Simulation summary

r2SCAN meta-GGA predicts that Co-site Ni (NiCo) in a sheet of AuCoF6 (1 of 4 replaced) (remark: doubtful: two programs disagree under PBEsol) has a total spin moment per cell of 13 μB.
AK13 gives Ta-site Ga (GaTa) in wolframite-type ScTaO4 (1 of 4 replaced) a total spin moment per cell of 2 μB and a maximum spin magnetic moment on a single atom of 0.726 μB.
HSE06 hybrid DFT predicts that Ni-site Al (AlNi) in K2PdNiH6 (space group P-3m1) (1 of 6 replaced) (remark: doubtful) has a total spin moment per cell of 1 μB and a maximum spin magnetic moment on a single atom of 0.315 μB.
GAM predicts that Zn-site In (InZn) (site 4 of 6) in AgZn3GaS5 (space group P1) (1 of 12 replaced) (remark: doubtful: the moment doesn't fit the electron count, so bands are partly filled on this k-mesh) has a total spin moment per cell of 0.887 μB and a maximum spin magnetic moment on a single atom of 0.283 μB.
r2SCAN+D3(BJ)-ATM gives Te-site Sb (SbTe) (site 3 of 4) in Cd2ZnSeTe2 (space group P3m1) (1 of 16 replaced) (remark: doubtful: the moment doesn't fit the electron count, so bands are partly filled on this k-mesh) a total spin moment per cell of 0.556 μB and a maximum spin magnetic moment on a single atom of 0.147 μB.
r2SCAN meta-GGA gives Pb-site Ga (GaPb) in SrCaPb (space group Pnma) (1 of 8 replaced) a total spin moment per cell of 0.969 μB and a maximum spin magnetic moment on a single atom of 0.271 μB.
DFT-LDA gives Sn-site Al (AlSn) in Hf2SnSSe5 (space group P3m1) (1 of 4 replaced) (remark: doubtful: the moment doesn't fit the electron count, so bands are partly filled on this k-mesh) a total spin moment per cell of 0.636 μB and a maximum spin magnetic moment on a single atom of 0.043 μB.
r2SCAN+rVV10 gives Cu-site Sc (ScCu) (site 2 of 2) in Cu3Nb2O8 (space group P-1) (16.7% Sc doping) (remark: not the ground state) a total spin moment per cell of 4 μB and a maximum spin magnetic moment on a single atom of 0.664 μB.
r2SCAN meta-GGA gives a neutral S-site vacancy (VS) (site 3 of 3) in WMoS3Te (space group R3m) (24 atoms/cell) a total spin moment per cell of 0.000 μB and a maximum spin magnetic moment on a single atom of 0.000 μB.
GGA-PBEsol gives Gd-site Ta (TaGd) (site 1 of 3) in monoclinic Gd2O3 (space group C2/m) (1 of 12 replaced) a total spin moment per cell of 75 μB and a maximum spin magnetic moment on a single atom of 6.799 μB.
r2SCAN meta-GGA gives Te-site Sc (ScTe) in a sheet of Te2As2Se (1 of 24 replaced) a total spin moment per cell of 1 μB and a maximum spin magnetic moment on a single atom of 0.224 μB.
AM05 gives Si-site Sb (SbSi) in gittinsite (CaZrSi2O7) (1 of 6 replaced) a total spin moment per cell of 1 μB and a maximum spin magnetic moment on a single atom of 0.220 μB.
GGA-PBEsol gives As-site Sn (SnAs) in Cd3AsI3 (space group Pm) (1 of 4 replaced) (remark: doubtful) a total spin moment per cell of 0.332 μB and a maximum spin magnetic moment on a single atom of 0.055 μB.
HSE06+D3(BJ) gives a neutral P-site vacancy (VP) in AlBNP (space group R3m) (64 atoms/cell) (remark: doubtful) a total spin moment per cell of 0.250 μB and a maximum spin magnetic moment on a single atom of 0.039 μB.
HSE06 hybrid DFT predicts that a neutral Zn-on-Sb antisite (ZnSb) in Zn3SbI3 (space group Pm) (28 atoms/cell) (remark: doubtful) has a total spin moment per cell of 0.000 μB and a maximum spin magnetic moment on a single atom of 0.000 μB.
r2SCAN-L predicts that Mg-site Ag (AgMg) in MgIn2O4 (space group Imma) (1 of 4 replaced) has a total spin moment per cell of 1 μB and a maximum spin magnetic moment on a single atom of 0.424 μB.
BEEF-vdW gives a neutral Sr-on-La antisite (SrLa) in SrLa2Ni9 (space group R-3m) (36 atoms/cell) (remark: doubtful) a total spin moment per cell of 3.534 μB.
DFT-LDA predicts that Hf substituting for Al in B2 CoAl (space group Pm-3m) (12.5% Hf) (remark: doubtful) has a total spin moment per cell of 0.000 μB.
GGA-PBEsol gives Fe substituting for V in V2GaC (space group P63/mmc) (6.25% Fe) (remark: doubtful) a total spin moment per cell of 1.175 μB.
rVV10 gives a neutral Cd-site vacancy (VCd) (site 4 of 6) in Cd6ZnS4Se3 (space group R3m) (42 atoms/cell) (remark: doubtful: the moment doesn't fit the electron count, so bands are partly filled on this k-mesh) a total spin moment per cell of 0.665 μB and a maximum spin magnetic moment on a single atom of 0.079 μB.
r2SCAN meta-GGA predicts that a neutral Ga-site vacancy (VGa) (site 3 of 4) in ordered Ga0.8Al0.2Sb (space group Cm) (30 atoms/cell) has a total spin moment per cell of 1 μB and a maximum spin magnetic moment on a single atom of 0.120 μB.
DFT-LDA gives Ca-site Na (NaCa) in Ca2SiS4 (space group Fddd) (1 of 8 replaced) (remark: doubtful) a total spin moment per cell of 0.000 μB and a maximum spin magnetic moment on a single atom of 0.000 μB.
r2SCAN0 predicts that a neutral Sc vacancy (site 1 of 2) in YSc2In3N6 (space group P4mm) (48-atom cell) has a total spin moment per cell of 3 μB and a maximum spin magnetic moment on a single atom of 0.746 μB.
r2SCAN+rVV10 predicts that Zn-site Fe (FeZn) in wurtzite ZnTe (1 of 18 replaced) has a total spin moment per cell of 4 μB and a maximum spin magnetic moment on a single atom of 3.408 μB.
r2SCAN meta-GGA gives Pb-site In (InPb) in CaPbF6 (space group Fm-3m) (1 of 4 replaced) a total spin moment per cell of 1 μB and a maximum spin magnetic moment on a single atom of 0.150 μB.
HSE06+D3(BJ) predicts that Se-site As (AsSe) (site 2 of 4) in HfZrSn2Se8 (space group P-3m1) (1 of 24 replaced) (remark: doubtful: the k-mesh, or the interpolation on it, may be too coarse) has a total spin moment per cell of 0.000 μB and a maximum spin magnetic moment on a single atom of 0.000 μB.
r2SCAN+rVV10 gives Sb substituting for Te (site 4 of 5) in Pb5Cd2Se2Te5 (space group Cm) (1 in 15) (remark: doubtful) a total spin moment per cell of 0.406 μB and a maximum spin magnetic moment on a single atom of 0.073 μB.
GGA-PBEsol predicts that Sr-site K (KSr) (site 2 of 2) in Sr3Bi2S4Te2 (space group R-3m) (1 of 9 replaced) (remark: doubtful: the moment doesn't fit the electron count, so bands are partly filled on this k-mesh) has a total spin moment per cell of 0.503 μB and a maximum spin magnetic moment on a single atom of 0.148 μB.
DFT-LDA predicts that C substituting for Ga in hexagonal YGaO3 (space group P63cm) (1 in 6) (remark: doubtful) has a total spin moment per cell of 0.011 μB and a maximum spin magnetic moment on a single atom of 0.002 μB.
optPBE-vdW gives Se-site As (AsSe) in Ba2RuO2Se2 (space group C2/m) (25% As doping) a total spin moment per cell of 3 μB and a maximum spin magnetic moment on a single atom of 1.341 μB.
r2SCAN+D3(BJ)-ATM gives Sn-site Ca (CaSn) in Ruddlesden-Popper Ba2SnO4 (space group I4/mmm) (1 of 5 replaced) a total spin moment per cell of 2 μB and a maximum spin magnetic moment on a single atom of 0.407 μB.
GGA-PBEsol gives a neutral N-site vacancy (VN) in RbAg3CdC6N6 (space group P312) (34 atoms/cell) a total spin moment per cell of 1 μB and a maximum spin magnetic moment on a single atom of 0.547 μB.